{"formula": "Sn2HfS6", "sg": "C2/m", "xc": "vdW-DF-cx", "electron effective mass [electron masses]": 0.75}
{"formula": "BaTi2O5", "sg": "Pnma", "case": "+1.5% biaxial strain in the (100) plane", "xc": "MACE-MPA-0 (machine-learned potential)", "energy relative to the unstrained cell [meV/atom]": 3.020, "mean in-plane stress, positive in tension [GPa]": 2.288}